First-principles data

Formula; System; Functional; Remark; Smallest bond length d(Hf–O) [Å]; Hf-O bond length (max) [Å]
OH-terminated amorphous HfO2 (6.7 OH nm⁻²); "surface Hf atom (bonded to 7 O; 2.5 Å below the adsorbate-free surface's top heavy atom) beside intact adsorbed AlMe3, at a coverage of 0.84/nm²"; r2SCAN+rVV10; "one small patch, and a learned potential made the glass; a bond of the surface opens"; 1.99; 2.64